Calculated properties

Compound, Case, Method, Remark, Result
AsH3 adsorption on the pristine TiN(111) slab with Ti termination, molecularly adsorbed at 1.08 per nm², rev-vdW-DF2, "the same calculation in r2SCAN+rVV10 missed its lab check; at best metastable, as a reacted form is lower in r2SCAN+rVV10", adsorption energy (negative if bound) -0.95 eV
"Br adsorbed on clean GaAs(110), coverage 4.4 nm⁻²", lateral cell area of 1.35 nm², r2SCAN+rVV10, "a rebuilt layer, which a real surface needn't reach", number of broken back bonds in the cell 3
amorphous Si3N4 terminated with 4.3 F atoms and 4.3 NH groups per nm², "etch step H(g) → H (on the site's neighbour N), with none of the surface's bonds parted (the first reaction of H• near the Si-N back bond (to *NH) of (*N)2(*NH)SiF), near the site: one N that starts bonded to H at 1.01, Si at 1.69 and Si at 1.71 Å, 1.16 nm² cell", RPBE//r2SCAN+rVV10, "r2SCAN+rVV10 missed its lab check on barriers; another bond may react more easily; its edge-sharing tetrahedra may be unusually reactive; one patch of a glass that a learned potential made; one site of one small amorphous model; semilocal DFT tends to lower or remove radicals' barriers; the surface is metastable, as it has a lower form", activation barrier (from the adsorbed state) 0.60 eV; transition-state energy (relative to the separated reactants) 0.73 eV; reverse barrier 1.33 eV; overall barrier (largest rise from any state to a later one) 0.73 eV
amorphous indium zinc oxide with an atomic In:Zn ratio of 5:1, "O atom (neighbours In at 2.07 Å (which has 5 O), In at 2.07 Å (6 O), In at 2.26 Å (6 O), In at 2.48 Å (6 O); 2.74 Å from the defect) at an O vacancy (charge +2; the missing O was bonded to 1 In and 2 Zn; nearest metals In at 2.2 Å, Zn at 2.3 Å, Zn at 2.5 Å, In at 3.2 Å and In at 3.7 Å), broadened by 1 eV, energy scale aligned to the experimental peak of ZnO", r2SCAN with a full core hole, not checked against measurements; a learned potential made the glass, peak cross-section of the O K-edge absorption (1st of 3 peaks) 0.92 Mb; peak cross-section of the O K-edge absorption (2nd of 3 peaks) 0.88 Mb; peak cross-section of the O K-edge absorption (3rd of 3 peaks) 0.37 Mb
gaseous Hf(NEt2)3, name: tris(diethylamido)hafnium, binary-encounter-Bethe (BEB) theory on G0W0 levels//ωB97X-D3(BJ), not checked against measurements, total electron-impact ionization cross section at 50 eV 48.1 Å²; total electron-impact ionization cross section at 70 eV 50.2 Å²; total electron-impact ionization cross section at 100 eV 48.4 Å²; total electron-impact ionization cross section at 200 eV 37.9 Å²; total electron-impact ionization cross section at 500 eV 22.0 Å²; total electron-impact ionization cross section at 1000 eV 13.3 Å²
amorphous Ga2O3, "Ga atom (bonded to 4 O; 3.96 Å from the defect) at an O vacancy (charge +2; the missing O was bonded to 3 Ga; nearest metals Ga at 2.2 Å, Ga at 2.5 Å, Ga at 2.5 Å, Ga at 3.0 Å and Ga at 3.6 Å)", LAK on r2SCAN geometries, "such values missed their lab check; a learned potential made the glass; the sign means little, as η is near 1", quadrupole coupling C_Q of ⁷¹Ga 18.7 MHz
gas-phase reaction Hf(CH3)2Cp2 + HOSiH2OSiH2OH → Hf(OSiH2OSiH2OH)(CH3)Cp2 + CH4, path: direct proton transfer from the second OH; second reactant: a molecular model of a pair of neighbouring silanols; surface modeled: silica, PBE0-D3(BJ)//ωB97X-D3(BJ), not checked against measurements, "activation enthalpy at 298 K (from separated reactants, singlet path) 1.9 kJ/mol"
first transition state for Si-N bond cleavage in the silicon nitride cluster model SiF3-NHSiF3 by H3PO4 in water, "3 further explicit waters, etchant at 1 mol/L, associative path; at this point: Si-O forms and 2 H transfers", ωB97M-V/SMD//B3LYP-D4, -, Si-N Wiberg bond order (bond to the leaving group) 0.79; intrinsic atomic orbital charge on the central Si 2.07 e; intrinsic atomic orbital charge on the leaving N -1.23 e; Si-O Wiberg bond order (forming bond) 0.10